Computed values

bare (111)-oriented copper surface, surface Cu atom (bonded to 9 Cu, and to Ti of the adsorbate; level with the adsorbate-free surface's top heavy atom; Cu-Cu 2.46 to 2.54 Å, Cu-adsorbate Ti 2.61 Å; one of 2 alike) beside the adsorbed product of the step Ti(NMe2)3* → Ti(NMe2)2* + NMe2* (earlier: Ti(NMe2)4 dissociates at its bond to NMe2), surface coverage 1.14 nm⁻² by r2SCAN on r2SCAN+rVV10 geometries (remark: the product may have lower forms) → Bader charge of Cu (ground state) -0.23 e, Bader charge of Cu (with the core hole, counting its charge) 0.24 e, range of the initial-state Cu 2p3/2 shifts over the like atoms (highest less lowest) 0.36 eV